Calculated properties

Q: What does r2SCAN meta-GGA give for BaGe2 [Pnma]?
A: The bulk modulus is 32 GPa.

Task: estimate the r2SCAN meta-GGA result for TaNb2N3 [#155].
Answer: volume 10.8 Å³ per atom